Simulation summary

Calculations on monoclinic PbB2SO2F2 (Cm, no. 8) with BEEF-vdW (remark: doubtful: the cell and its end members may not have kept one structure) yield an energy of mixing from PbB2O3F2 and PbB2S3F2 in the P31m structure of 33.26 meV/atom.